Ag6TaNbTe8 in P-4m2 was studied in r2SCAN+rVV10, where its EFG tensor eigenvalue Vzz for Ta equals -0.23 ×10²¹ V/m², its ηQ(Ta) equals 0.00, its magnitude of e²qQ/h at the Ta site equals 17.8 MHz, its highest Ta NQR frequency equals 3.80 MHz, its EFG tensor eigenvalue Vzz for Nb equals 0.051 ×10²¹ V/m² and its ηQ(Nb) equals 0.00.

H6MgMnRb2 in P-3m1 was studied in DFT-r2SCAN, where its EFG tensor eigenvalue Vzz for H equals 0.59 ×10²¹ V/m², its ηQ(H) equals 0.44, its magnitude of e²qQ/h at the H site equals 0.041 MHz and its highest H NQR frequency equals 0.035 MHz.

CaHPO4·2H2O in Cc was studied in r2SCAN+rVV10, where its EFG tensor eigenvalue Vzz for Ca equals -1.56 ×10²¹ V/m², its ηQ(Ca) equals 0.87, its magnitude of e²qQ/h at the Ca site equals 1.54 MHz, its highest Ca NQR frequency equals 0.303 MHz, its EFG tensor eigenvalue Vzz for P equals 4.32 ×10²¹ V/m² and its ηQ(P) equals 0.44.

Within DFT-r2SCAN, Ag2Zn(CO3)2 in R-3 is found to have an EFG tensor eigenvalue Vzz for Ag of 0.84 ×10²¹ V/m², a ηQ(Ag) of 0.00, an EFG tensor eigenvalue Vzz for Zn of 0.47 ×10²¹ V/m², a ηQ(Zn) of 0.00, a magnitude of e²qQ/h at the Zn site of 1.38 MHz and a highest Zn NQR frequency of 0.413 MHz.

C8H20N10Ni in P21/c was studied in r2SCAN+rVV10, where its EFG tensor eigenvalue Vzz for Ni equals -14.4 ×10²¹ V/m², its ηQ(Ni) equals 0.40, its magnitude of e²qQ/h at the Ni site equals 56.4 MHz and its highest Ni NQR frequency equals 28.9 MHz.

Within DFT-r2SCAN, AgSnZr in Pnma is found to have an EFG tensor eigenvalue Vzz for Sn of 7.67 ×10²¹ V/m² and a ηQ(Sn) of 0.21.

Cl2Cu2ITl in P21/m was studied in r2SCAN+rVV10, where its EFG tensor eigenvalue Vzz for Tl equals -2.90 ×10²¹ V/m², its ηQ(Tl) equals 0.70, its EFG tensor eigenvalue Vzz for Cu equals 2.41 ×10²¹ V/m², its ηQ(Cu) equals 0.49, its magnitude of e²qQ/h at the Cu site equals 12.8 MHz and its highest Cu NQR frequency equals 6.66 MHz.

Within r2SCAN+rVV10, C30H24CoN4O14 in P-1 is found to have an EFG tensor eigenvalue Vzz for Co of -12.7 ×10²¹ V/m², a ηQ(Co) of 0.54, a magnitude of e²qQ/h at the Co site of 129 MHz and a highest Co NQR frequency of 26.8 MHz.

Within DFT-r2SCAN, BiCa2LaO6 in P21/c is found to have an EFG tensor eigenvalue Vzz for Ca of -3.47 ×10²¹ V/m², a ηQ(Ca) of 0.67, a magnitude of e²qQ/h at the Ca site of 3.43 MHz, a highest Ca NQR frequency of 0.699 MHz, an EFG tensor eigenvalue Vzz for La of -15.5 ×10²¹ V/m² and a ηQ(La) of 0.86.

Within r2SCAN+rVV10, C15H12BrFN2O4 in P1 is found to have an EFG tensor eigenvalue Vzz for Br of 74.1 ×10²¹ V/m², a ηQ(Br) of 0.11, a magnitude of e²qQ/h at the Br site of 553 MHz, a highest Br NQR frequency of 277 MHz, an EFG tensor eigenvalue Vzz for F of 28.3 ×10²¹ V/m² and a ηQ(F) of 0.06.

Ba3CdGe2O8 in P-3m1 was studied in DFT-r2SCAN, where its EFG tensor eigenvalue Vzz for Cd equals -3.80 ×10²¹ V/m², its ηQ(Cd) equals 0.00, its EFG tensor eigenvalue Vzz for Ge equals -6.55 ×10²¹ V/m², its ηQ(Ge) equals 0.00, its magnitude of e²qQ/h at the Ge site equals 31.1 MHz and its highest Ge NQR frequency equals 5.18 MHz.

GaLa2Ni4Sb3 in P-4m2 was studied in DFT-r2SCAN, where its EFG tensor eigenvalue Vzz for La equals -3.47 ×10²¹ V/m², its ηQ(La) equals 0.72, its magnitude of e²qQ/h at the La site equals 17.3 MHz, its highest La NQR frequency equals 3.50 MHz, its EFG tensor eigenvalue Vzz for Ga equals -7.08 ×10²¹ V/m² and its ηQ(Ga) equals 0.00.

Sr3Ag4Sb4 in Immm was studied in r2SCAN+rVV10, where its EFG tensor eigenvalue Vzz for Ag equals -1.95 ×10²¹ V/m² and its ηQ(Ag) equals 0.98.

Ag2Ca2CsF7 in I4/mmm was studied in DFT-r2SCAN, where its EFG tensor eigenvalue Vzz for Ca equals -0.89 ×10²¹ V/m², its ηQ(Ca) equals 0.00, its magnitude of e²qQ/h at the Ca site equals 0.874 MHz and its highest Ca NQR frequency equals 0.187 MHz.

C18H12F3NO3 in P-1 was studied in r2SCAN+rVV10, where its EFG tensor eigenvalue Vzz for N equals -6.91 ×10²¹ V/m², its ηQ(N) equals 0.18, its magnitude of e²qQ/h at the N site equals 3.42 MHz and its highest N NQR frequency equals 2.72 MHz.

Cs3Ir2O6 in R-3 was studied in DFT-r2SCAN, where its EFG tensor eigenvalue Vzz for Cs equals -14.0 ×10²¹ V/m², its ηQ(Cs) equals 0.61, its magnitude of e²qQ/h at the Cs site equals 1.16 MHz and its highest Cs NQR frequency equals 0.239 MHz.

Fe3Mn in P-6m2 was studied in DFT-r2SCAN, where its EFG tensor eigenvalue Vzz for Mn equals -0.17 ×10²¹ V/m², its ηQ(Mn) equals 0.00, its magnitude of e²qQ/h at the Mn site equals 1.35 MHz and its highest Mn NQR frequency equals 0.405 MHz.

Within r2SCAN+rVV10, Br6CdRb2Tl in P21/c is found to have an EFG tensor eigenvalue Vzz for Cd of 0.93 ×10²¹ V/m² and a ηQ(Cd) of 0.66.

Mo3NbV6 in P21/m was studied in DFT-r2SCAN, where its EFG tensor eigenvalue Vzz for Nb equals 2.34 ×10²¹ V/m², its ηQ(Nb) equals 0.81, its magnitude of e²qQ/h at the Nb site equals 18.1 MHz and its highest Nb NQR frequency equals 2.85 MHz.

Ba3InS6Yb in R-3c was studied in r2SCAN+rVV10, where its EFG tensor eigenvalue Vzz for Ba equals 4.45 ×10²¹ V/m², its ηQ(Ba) equals 0.05, its magnitude of e²qQ/h at the Ba site equals 25.4 MHz, its highest Ba NQR frequency equals 12.7 MHz, its EFG tensor eigenvalue Vzz for In equals -1.68 ×10²¹ V/m² and its ηQ(In) equals 0.19.

F5SbSn in Cc was studied in DFT-r2SCAN, where its EFG tensor eigenvalue Vzz for Sn equals -17.8 ×10²¹ V/m², its ηQ(Sn) equals 0.27, its EFG tensor eigenvalue Vzz for Sb equals -38.5 ×10²¹ V/m², its ηQ(Sb) equals 0.26, its magnitude of e²qQ/h at the Sb site equals 506 MHz and its highest Sb NQR frequency equals 150 MHz.

Within DFT-r2SCAN, Y2CoSi in Amm2 is found to have an EFG tensor eigenvalue Vzz for Co of 5.90 ×10²¹ V/m², a ηQ(Co) of 0.35, a magnitude of e²qQ/h at the Co site of 59.9 MHz, a highest Co NQR frequency of 12.7 MHz, an EFG tensor eigenvalue Vzz for Si of 0.39 ×10²¹ V/m² and a ηQ(Si) of 0.68.

Within DFT-r2SCAN, BaPd2InGe in P4/nmm is found to have an EFG tensor eigenvalue Vzz for Ba of 1.96 ×10²¹ V/m², a ηQ(Ba) of 0.00, a magnitude of e²qQ/h at the Ba site of 11.2 MHz, a highest Ba NQR frequency of 5.59 MHz, an EFG tensor eigenvalue Vzz for In of -4.54 ×10²¹ V/m² and a ηQ(In) of 0.00.

Ag2FePt5 in I4/mmm was studied in DFT-r2SCAN, where its EFG tensor eigenvalue Vzz for Fe equals -2.44 ×10²¹ V/m², its ηQ(Fe) equals 0.00, its EFG tensor eigenvalue Vzz for Ag equals -1.75 ×10²¹ V/m² and its ηQ(Ag) equals 0.00.